NbVPt14 in P-1 | HSE12s | DOS within ~0.4 eV of EF: 0.617 states/eV per atom
PdAu5Zn4 in Cmmm, on the lattice of PdAu5Cu4 | DFT-HSE06 | calculated Eg: 0.00 eV
CrNi2Al3 in P4/mmm | DFT (LDA) (remark: not the ground state) | calculated Eg: 0.00 eV
ordered Hg0.25Zn0.75S in P3m1, +2% biaxial strain in the (0001) plane, other dimensions held | CHGNet 0.3.0 (machine-learned potential) | E(ε) − E(0): 6.997 meV atom⁻¹ | half-trace of the in-plane stress tensor (compression negative): 2.625 GPa
ErTl3 in Pm-3m | DFT-PBEsol | max. atomic spin moment ms: 2.383 μB
FeHf2Ga2 in P4/mbm | DFT-PBEsol | formation energy per atom: -0.38 eV atom⁻¹
La2CoPtC in P4/mmm, on the lattice of La2CoAuC | DFT-r2SCAN | mean distance to the closest neighbouring atom: 2.448 Å | average of the 22 shortest interatomic distances from the Pt site: 3.729 Å
Mg6TeSe5 in C2/m | DFT-PBEsol | average of the 4 shortest interatomic distances from the Mg site: 2.741 Å